crystal & space group & functional & heat of formation [eV/atom] \\
\hline
AgCu$_{4}$Sc & F-43m, #216 & DFT-r2SCAN & -0.21 \\